Formula  Symmetry  System  Method  me* [mₑ]
Li3AsO4  P-43n  -1.5% biaxial strain in the (001) plane  DFT-PBEsol  0.58